Computed values

When AlMe2Cl adsorbed on amorphous SiO2 with 2.1 OSiMe3 and 2.1 OH per nm² (coverage 0.69 per nm², intact) is calculated with r2SCAN+rVV10 (remark: distant slab atoms move, so it may depend on the cell's size; one small patch, and a learned potential made the glass; the surface is metastable, as it has a lower form), the shortest bond length between an Al atom of the adsorbate and an O atom of the surface is 1.95 Å, the largest change in d(Al–Cl) from the free to the adsorbed molecule is 0.073 Å and the largest change in d(Al–C) from the free to the adsorbed molecule is 0.019 Å. When AlMe2Cl adsorbed on GaAs(110), with one OH on each top Ga and one H on each top As (coverage 0.74 per nm², intact) is calculated with r2SCAN+rVV10 (remark: the surface is metastable, as it has a lower form; at best metastable, as a reacted form is lower in r2SCAN+rVV10), the shortest bond length between an Al atom of the adsorbate and an O atom of the surface is 1.86 Å, the closest H···Cl hydrogen-bonding contact, surface O-H as donor is 2.29 Å, the largest change in d(Al–Cl) from the free to the adsorbed molecule is 0.090 Å and the largest change in d(Al–C) from the free to the adsorbed molecule is 0.031 Å.